First-principles data

compound; symmetry; case; theory; remark; result
one Si atom on free-standing monolayer h-BN with a four-atom hole (one B and its three neighbours); -; -; HSE06-D3(BJ) on r2SCAN+rVV10 geometries; "r2SCAN+rVV10 missed the one such barrier measured; bonds of the sheet break open; partly strain, at r2SCAN+rVV10's lattice constant"; "transition-state energy ETS for penetration (isolated-atom reference) -1.21 eV; ETS for crossing the sheet vs an adatom on the pristine sheet -0.43 eV"
β-Si3N4(0001) slab terminated by 6.0 OH and 6.0 NH per square nanometer of surface; -; "N atom (in C12H33N4Zr; bonded to 2 C and Zr; one of 3 alike) of reacted Zr(NEtMe)4 (turned into C12H33N4Zr (with H from the slab, on O)), at a coverage of 0.67/nm²"; HSE06 ΔSCF on r2SCAN+rVV10 geometries; "not checked against measurements; the surface is metastable, as it has a lower form; other products may be lower"; N 1s BE shift (ref. N bonded to 2 C and Zr in TEMAZ gas) 0.06 eV
a-In–Ga–Zn–O with cation ratio In:Ga:Zn = 3:1:2; -; "O atom (bonded to 1 Ga and 3 Zn; 3.26 Å from the defect) at interstitial H (charge -1; as a hydroxyl; nearest metals Ga at 2.6 Å, In at 2.7 Å, In at 2.7 Å, Zn at 2.8 Å and Zn at 2.8 Å)"; LAK on r2SCAN geometries; "such values missed their lab check; a learned potential made the glass; metals trap two of the electrons, and in HSE06 such forms are almost never as stable as charge +1; includes a lasting rearrangement of the glass"; ¹⁷O QCC (C_Q) -3.28 MHz
one adsorbed Au atom on an Al(110) substrate; -; -; transition-state theory on RPBE with r2SCAN+rVV10's prefactor; the same calculation in r2SCAN+rVV10 missed its lab check on barriers; "rate constant k_hop(25 °C) per path, easiest direction 790 s⁻¹; rate constant k_hop(100 °C) per path, easiest direction 62000 s⁻¹; rate constant k_hop(250 °C) per path, easiest direction 9.1e+06 s⁻¹; rate constant k_hop(400 °C) per path, easiest direction 1.4e+08 s⁻¹"
CH3OH* → CH3O* + H* on Ru(0001) with 1.9 chd per nm²; -; 1.59 nm² cell, chd: 1,3-cyclohexadiene; harmonic transition-state theory on optB88-vdW//rev-vdW-DF2; "the same calculation in rev-vdW-DF2 missed its lab check on clean surfaces' barriers; any barrier to entering the layer is left out"; log10(reaction probability per collision from the gas) at 300 °C, site blocking by the layer ignored -1.3
fluorinated m-HfO2(001) with 7.6 bridging F/nm²; -; "surface Hf atom (bonded to 5 O and 2 F, and to O of the adsorbate; 1.4 Å below the adsorbate-free surface's top heavy atom) beside reacted hexafluoroacetylacetone (enol) (split into C5HF6O2 (on Hf) and H (on O)), at a coverage of 0.95/nm²"; PBEsol ΔSCF on r2SCAN+rVV10 geometries; "its lab check passed, but had no case like this; one of several forms of this termination; the surface is metastable, as it has a lower form; its calibration, in a metal, may not carry over; other products may be lower; less sure for a transition metal in a compound"; Hf 4f7/2 BE (vs. E_vac of the adsorbate-free surface, one-point calibration to experiment) 22.88 eV
unsupported (0001) nanosheet of 2 cation layers taken from the wurtzite polymorph of AlN (P6_3mc); -; OH⁻/H⁺ adsorbed on the positive/negative polar surface, 3 of each per 2×2 supercell of area 33 Å²; r2SCAN+rVV10; "not checked against measurements; it may have no barrier to the lower form; only metastable"; "relative polar displacement (film center/bulk, along P_bulk) 103 %; magnitude of the cation off-centring relative to the anions, parallel to the surface, at the centre of the film 0.017 angstrom; cation off-centring towards the positive face, measured relative to the anions at the film centre 0.604 angstrom"
rhombohedral perovskite LaAlO3; -; magnesium replacing aluminum adjacent to the hydrogen interstitial, net charge 0 e; r2SCAN; -; "Bader atomic charge at a single La site (distance to defect centre: 2.8 Å) 2.13 e; Bader atomic charge at a single La site (distance to defect centre: 2.9 Å) 2.13 e; Bader atomic charge at a single Al site (distance to defect centre: 3.2 Å) 2.52 e; Bader atomic charge at a single La site (distance to defect centre: 3.2 Å) 2.16 e; Bader atomic charge at a single O site (distance to defect centre: 3.3 Å) -1.56 e; Bader atomic charge at a single O site (distance to defect centre: 3.6 Å) -1.56 e"
tetragonal (P42/nmc) phase of Hf0.5Zr0.5O2 with cation-site Gd on 12.5% of cation sites and anion-site F on 6.25% of anion sites; -; unstressed, disorder represented by a single Hf14Zr14Gd4O60F4 quasirandom cell; r2SCAN+rVV10; -; "effective CN of Gd 7.6; average bond length lav of Gd 2.340 angstrom; effective CN of Hf 6.6; average bond length lav of Hf 2.135 angstrom; effective CN of Zr 6.9; average bond length lav of Zr 2.160 angstrom"
zircon (ZrSiO4); -; aluminum replacing silicon adjacent to the oxygen vacancy, charge 0, spin 1/2, about Cs symmetry, nucleus: Zr with 7 O at 2.09 to 2.23 Å, 3.07 Å from the atom with the most spin; HSE06; "the isotropic part is numerically unsure by about 3 MHz; the isotropic part lacks core polarization"; isotropic component of the ⁹¹Zr hyperfine tensor -2.74 MHz
amorphous GaZnO_x (Ga/Zn = 2/1); -; O atom (bonded to 2 Ga and 1 Zn at 1.82 to 1.98 Å), undefected host, quenched structure no. 6; HSE06 on r2SCAN geometries; "such values missed their lab check; a learned potential made the glass"; ¹⁷O QCC (C_Q) 5.89 MHz
clean Si(100)-p(2×2) with buckled dimers; -; one impact of a neutral 50 eV Xe atom, at normal incidence, aiming point 0.1 Å from the highest Si atom, line of incidence 0.10 Å from surface Si and 1.82 Å from Si at a depth of 1.4 Å, substrate at 0 K, when the force on the projectile peaks; HSE06 on r2SCAN geometries; "not checked against measurements; one trajectory, not a mean"; E_pot − E_pot(slab at rest, projectile at ∞) 8.55 eV
(110)-oriented rutile TiO2 with a bare surface; -; reaction Ti* + GeCl4(g) → [1 Ge in Ti's place]* + TiCl4(g) at a top Ti atom (originally bonded to 5 O), periodic surface cell, 1.15 nm² in area; r2SCAN+rVV10; "not checked against measurements; sensitive to the slab's thickness"; conversion-step reaction energy (negative = exothermic) 0.94 eV
N vacancy with 2 H atoms added near the interface between Al2O3 and GaN(0001); -; 0.9 Å inside GaN from interface 2, Al2O3/GaN on the (000-1) N face; r2SCAN; "one site in one model; one charge is only metastable; the same calculation in HSE06 missed its lab check"; "thermodynamic charge transition level ε(+3/+2) referenced to the GaN valence band maximum 2.42 eV; thermodynamic charge transition level ε(+1/0) referenced to the GaN valence band maximum 2.87 eV; thermodynamic charge transition level ε(+1/-1) referenced to the GaN valence band maximum 2.71 eV; thermodynamic charge transition level ε(0/-1) referenced to the GaN valence band maximum 2.55 eV"
substitutional Si on the C site near the SiO2/4H-SiC(1-100) interface; -; 4H-SiC side of interface 1, depth 5.6 Å, site with 4 Si neighbors; HSE06; one site in one model; "net spin magnetic moment in charge state +1 1 Bohr magnetons; shortest bond length of the Si atom, to Si, charge state +1 2.149 angstrom; IAO charge of the Si atom, charge state +1 -0.11 e; max. Hirshfeld spin per atom (Si, q = +1) 0.24 Bohr magnetons"
[RuO(OH)4](aq) + C6H8O7 ⇌ [RuO2(C6H6O7)(H2O)](aq) + 2 H2O; -; ligand, in any protonation state: citrate; PBE0-D3(BJ)/SMD//B3LYP-D4 with no outer waters; not checked against measurements, and ωB97M-V/SMD's mean absolute error on binding constants is 9.3 log units; common logarithm of the reaction equilibrium constant at 25 °C 2.6
gaseous GaBr3(SMe2); -; name: tribromo(dimethyl sulfide)gallium; G0W0@ωB97X-D3(BJ)//ωB97X-D3(BJ); not checked against measurements; "negative of the energy of occupied level 14 relative to vacuum, counted from the highest, degenerate levels grouped 23.4 eV; negative of the energy of occupied level 15 relative to vacuum, counted from the highest, degenerate levels grouped 23.8 eV; negative of the energy of occupied level 16 relative to vacuum, counted from the highest, degenerate levels grouped 24.0 eV; negative of the energy of occupied level 17 relative to vacuum, counted from the highest, degenerate levels grouped 26.8 eV; negative of the energy of occupied level 18 relative to vacuum, counted from the highest, degenerate levels grouped 26.9 eV; negative of the energy of occupied level 19 relative to vacuum, counted from the highest, degenerate levels grouped 27.0 eV"
ferroelectric LiNbO3; R3c; interstitial Cl, with the pure elements as reservoirs; HSE06; "a lower state may be missing; the guest may have taken a host atom's site; an unsure finite-size correction; not checked against measurements"; defect formation energy of the +5 charge state for EF at the valence band edge -5.94 eV
product complex of the gas-phase silylation Cu(iPr-amd) + SiHCl3 → Cu(SiCl3) + HiPr-amd; -; "singlet; HiPr-amd: N,N'-diisopropylacetamidine, iPr-amd: N,N'-diisopropylacetamidinate"; ωB97X-D3(BJ); -; "d(H–N) for the bond formed by the reaction 1.01 angstrom; H-N Mayer bond order (bond formed by the reaction) 0.98"
B on Si's site with added H near the interface of HfO2/SiO2 on Si0.75Ge0.25(001) strained to Si; -; 7.3 Å into the Si0.75Ge0.25 from interface 1, the upper (001) face of Si0.75Ge0.25 against SiO2; TASK; "one site in one model; one charge is only metastable; the same calculation in HSE06 missed its lab check"; thermodynamic charge transition level ε(0/-1) referenced to the Si0.75Ge0.25 valence band maximum 1.11 eV
the gas-phase ligand exchange RuH3(O)F + SiH4 → RuH4(O) + SiH3F; -; -; transition-state theory with Eckart tunneling on PBE0-D3(BJ)//ωB97X-D3(BJ); "not checked against measurements; a species has a lower, rearranged form"; "base-10 logarithm of the limiting high-pressure rate constant k∞ in cm³ molecule⁻¹ s⁻¹ at 100 °C -15.3; base-10 logarithm of the limiting high-pressure rate constant k∞ in cm³ molecule⁻¹ s⁻¹ at 200 °C -14.9; base-10 logarithm of the limiting high-pressure rate constant k∞ in cm³ molecule⁻¹ s⁻¹ at 300 °C -14.5; base-10 logarithm of the limiting high-pressure rate constant k∞ in cm³ molecule⁻¹ s⁻¹ at 400 °C -14.3"
Al/Ru-terminated RuAl(110) with adsorbed cyclo-C(CC)CCHCHCH; -; -; rev-vdW-DF2; this method missed its lab check; formation energy referenced to gas-phase CH4 and H2 7.97 eV
p(2×2) buckled-dimer model of the bare Si0.5Ge0.5(100) surface; -; one impact of a neutral 15 eV Ar atom, normal incidence, aimed 0.1 Å from the middle of the widest gap between the top atoms, path passing 0.51 Å from Ge 2.9 Å below the top and 1.52 Å from Ge 4.3 Å below the top, slab at 0 K; r2SCAN molecular dynamics; one trajectory, not a mean; "max. Ar depth relative to the highest host atom (positive below, negative above) 1.42 angstrom; smallest projectile–Ge internuclear distance during the collision 1.90 angstrom; smallest projectile–Si internuclear distance during the collision 2.50 angstrom; largest recoil energy imparted to any one silicon atom of the target 0.90 eV; largest recoil energy imparted to any one germanium atom of the target 2.75 eV"
amorphous InZnO_x (In/Zn = 1/5); -; "O atom (bonded to 4 Zn; to 5 Zn without the defect; 3.40 Å from the defect) at an O vacancy holding one H (charge +1; as H on metal; the missing O was bonded to 4 Zn; nearest metals Zn at 1.9 Å, Zn at 2.0 Å, Zn at 2.1 Å, Zn at 3.1 Å and Zn at 3.1 Å)"; r2SCAN; "not checked against measurements; a learned potential made the glass; without the cell's charged background, about 0.2 eV higher per unit of positive charge; with the core hole its sign may differ"; "initial-state ΔBE(O 1s) vs. the O mean in the defect-free film -0.04 eV; O 1s binding energy shift without final-state effects, relative to the same atom in the absence of the defect -0.13 eV"